First-principles data

Within PBEsol, YFe2 (space group P6_3/mmc) (remark: doubtful) is found to have a net spin moment of 0.93 Bohr magnetons per atom. As measured, YFe2 (Fd-3m) has a saturation moment per atom of 0.967 μB (0 K).

GdGa3O6 (space group Cm) (+3.6% biaxial strain in (001), no Poisson relaxation) was studied in PBE, where its net spin moment equals 0.70 Bohr magnetons per atom.

Within LDA, L11 CoPt (space group R-3m) is found to have a net spin moment of 1.03 Bohr magnetons per atom. Measurements on CoPt (L1_0, P4/mmm) find a saturation moment per atom of 0.95 μB (sample only partially ordered, neutron diffraction).

Within PBE+U, RbTlNiO2 (space group Cccm) is found to have a net spin moment of 0.40 Bohr magnetons per atom.

HfVTiO6 (space group P3m1) (at 10 GPa) was studied in HSE06, where its net spin moment equals 0.11 Bohr magnetons per atom.

Within PBE, Gd3CeO4 (space group Amm2) (external pressure of 5 GPa) is found to have a net spin moment of 3.04 Bohr magnetons per atom.

Within PBE+D3(BJ), YVSe4 (space group P-6m2) (with the lattice vectors of BiVSe4) is found to have a net spin moment of 0.17 Bohr magnetons per atom.

Within SCAN, BaMn2P2 (space group I4/mmm) is found to have a net spin moment of 0.68 Bohr magnetons per atom.

MnTe (space group P63/mmc) (-1% uniaxial strain along [11-20]) was studied in TPSS (remark: not the ground state), where its net spin moment equals 1.94 Bohr magnetons per atom.

Li3Ti4Cr2O13 (space group C2/m) was studied in PBE+U, where its net spin moment equals 0.23 Bohr magnetons per atom.

Within r2SCAN, Ni2MgGe (space group Fm-3m) (with the lattice vectors of Ni2MgSn) is found to have a net spin moment of 0.00 Bohr magnetons per atom.

Within r2SCAN, MnFe2CoB2 (space group Cm) (biaxially strained by +0.8% in the (001) plane) is found to have a net spin moment of 1.53 Bohr magnetons per atom.